* regular arsenic-arsenic bond near the interface of Al2O3 with the arsenic-terminated (001) face of GaAs, 1.5 Å into the GaAs from interface 2, the lower As-terminated (001) face of GaAs against Al2O3, total charge 0, reaction: among the atoms of As-As + H2, a step that breaks As-As, As-H, As-H, O-Al and Al-H and forms As-H, As-H and As-H: DFT-r2SCAN (remark: one path at one site in one model; a more direct path may be much lower; more than one step, with one saddle converged; r2SCAN's zero-point terms may not suit the hybrids; only H's modes are counted; not checked against measurements) ZPE(TS) − ZPE(initial state), H isotope 0.005 eV, ΔZPE of the forward barrier for D 0.004 eV, zero-point correction to the reverse barrier with hydrogen 0.001 eV, change in reverse barrier height due to zero-point energy, D case 0.001 eV, ΔE_ZPE (reaction, H) 0.004 eV, difference in zero-point energy between products and reactants, with deuterium 0.003 eV
* hydroxylated monoclinic HfO2(-111), with 2.3 terminal OH and 2.3 bridging OH per nm², adsorbed product of the step O-H* + Ta(NMe2)5 → O-Ta(NMe2)4* + HNMe2, coverage 0.76 per nm²: r²SCAN on r²SCAN+rVV10 geometries (remark: the product may have lower forms) ΔE_vac (adsorbate-covered minus adsorbate-free surface) -0.84 eV
* Ru substituting for Si at the (113) twin boundary in C54 TiSi2, substituting for Si 0.5 Å from the boundary plane, one solute atom per 0.72 nm², with a the shortest axis and c the longest: DFT-r2SCAN (remark: not checked against measurements; the solute relaxes over 1 Å off that site) ΔE_seg from a substitutional site in bulk TiSi2 (negative = attractive) -1.80 eV
* trivalent Si center back-bonded to two Si atoms and one O atom near the Si(001)/SiO2 interface, 1.2 Å into the Si from interface 1, total charge 0, reaction: Si-H + NH3 → Si-NH2 + H2: RPBE (remark: one path at one site in one model; not checked against measurements) forward reaction barrier 1.01 eV, reverse activation energy 0.83 eV, ΔE_rxn 0.18 eV
* am-Ga2O3, Ga atom (bonded to 4 O; 3.63 Å from the defect) at an O vacancy holding one H (charge -1; as H on metal; the missing O was bonded to 3 Ga; nearest metals Ga at 1.5 Å, Ga at 1.8 Å, Ga at 2.2 Å, Ga at 3.3 Å and Ga at 3.4 Å): HSE06 on r²SCAN geometries (remark: such values missed their lab check; a learned potential made the glass; metals trap two of the electrons) ⁷¹Ga QCC (C_Q) -17.3 MHz
* layered hexagonal Al0.67Sc0.33N co-doped with 2.08 cat% Zn and 2.08 cat% Ti, held flat, no applied stress, one SQS realization with cell contents Al30Sc16TiZnN48: HSE06 on r²SCAN+rVV10 geometries (remark: not checked against measurements) valence-band maximum relative to that of the wurtzite phase, aligned at the anions 0.99 eV, CBM offset from the wurtzite phase with alignment at the anions -0.33 eV
* adsorbate-free Ta(110) surface, ordered monolayer of the phosphonic acid C12H11O3P (R-PO(OH)2 → RPO3H* + ½ H2, R = biphenyl-4-yl): rev-vdW-DF2 (remark: not checked against measurements; a small difference, which magnifies errors) grafting energy per additional molecule between grafting densities of 3.72 and 4.35 nm⁻² (negative = favourable) -3.2 eV
* amorphous In-Ga oxide (In:Ga = 2:1), In atom (bonded to 4 O at 2.04 to 2.08 Å), defect-free, quenched sample 7: DFT-r2SCAN (remark: such values missed their lab check, which had only other elements; a learned potential made the glass) QCC C_Q for In-115 -151 MHz, EFG asymmetry parameter η 0.61
* wet chemical oxidation of the Si-Si bond in silicon (cluster model Si(SiH3)F2-SiH3) by aqueous HO2⁻, 4 more waters included explicitly, 1 mol dm⁻³ etchant, oxidation proceeds stepwise: PBE0-D3(BJ)/SMD//B3LYP-D4 (remark: this method missed its lab check; no saddle was found, so a constrained structure stands in for it; in ωB97M-V/SMD it lies below a neighboring minimum, so is no barrier from that side) Gibbs free energy of the first transition state (Si-O bond formation) relative to the separated reactants at 25 °C 24.5 kJ/mol
* intermediate in the aqueous cleavage of the Si-N bond of Si(OH)3-NHSi(OH)3 (a cluster model of silicon nitride) by H3PO4 with H3O⁺, 3 further explicit waters, etchant at 1 mol/L, its parts already together, associative path; at this point: adduct: B3LYP-D4/C-PCM d(Si–N) for the bond to the leaving group 2.021 Å
* α-AlF3(01-12), six-coordinated site, ligand transfer F* + BCl3 → Cl* + BFCl2, which hands Cl to a top Al atom (originally bonded to 6 F), 1.92 nm² supercell: ωB97M-V//r²SCAN+rVV10 (remark: r2SCAN+rVV10 missed its lab check on barriers; a lower path may exist) intrinsic activation energy (relative to the adsorbed reactant) 0.82 eV, ETS relative to the separated reactants -0.25 eV, Ea,reverse relative to an intermediate 0.61 eV
* non-crystalline Ga-Zn oxide of metal composition Ga:Zn = 2:1, O atom (bonded to 1 Ga and 2 Zn; 2.57 Å from the defect) at an O vacancy holding two H (charge 0; as two H on metals; the missing O was bonded to 2 Ga and 1 Zn; nearest metals Ga at 1.7 Å, Zn at 1.8 Å, Ga at 2.1 Å, Ga at 3.0 Å and Ga at 3.3 Å): HSE06 on r²SCAN geometries (remark: such values missed their lab check; a learned potential made the glass) NQCC C_Q for ¹⁷O -4.68 MHz
* rutile germanium oxide (space group P42/mnm), Tc_{Ge} defect, charge +2, spin 1/2, about D2h symmetry, nucleus: Ge with 6 O at 1.85 to 1.99 Å, 3.5 Å from the atom with the most spin, mean of 4 alike: PBEsol on HSE06 geometries (remark: the sign means little, as η is near 1) germanium-73 quadrupole coupling constant (QCC) -18.5 MHz
* oxygen vacancy (V_O) in amorphous indium tin zinc oxide with In:Sn:Zn = 4:1:1, per-site values, averaged: HISS (remark: a learned potential made the glass; not checked against measurements; only 5 of 24 sites gave a value; in r2SCAN it would probably ionise first at most sites; a larger cell would probably lower r2SCAN's barrier at most sites) minimum one-hop energy barrier for vacancy migration, charge 0 2.14 eV
* the reaction CH3CH2I* → CH2CH2I* + H* on Ir(111) precovered with 1.9 (Cp) per nm², 1.61 nm² cell: harmonic transition-state theory on optB88-vdW//rev-vdW-DF2 (remark: the same calculation in rev-vdW-DF2 missed its lab check on clean surfaces' barriers; the layer has a lower arrangement that the search missed; further bonds break past the saddle) base-10 logarithm of the forward reaction rate constant in s⁻¹ at 200 °C 10.3, base-10 logarithm of the forward reaction rate constant in s⁻¹ at 300 °C 10.7, base-10 logarithm of the forward reaction rate constant in s⁻¹ at 400 °C 11.1, log₁₀(k_−1/s⁻¹), reverse step, per site with θ = 1 for each reacting adsorbate, T = 300 °C 10.0
* polar o-Hf0.5Zr0.5O2 co-doped with cation-site La (6.25%) and anion-site H (3.12%), no applied stress, one SQS realization with cell contents Hf15Zr15La2O62H2: r²SCAN+rVV10 effective CN of O 3.3, mean bond distance of O to its bonded neighbours 2.143 Å, effective CN of H 2.9, mean bond distance of H to its bonded neighbours 2.100 Å